DFT results

We ran HSE06 on TaMo4 [I4/m] and found that its electronic density of states near the Fermi level (within about 0.2 eV) is 0.374 states/eV per atom.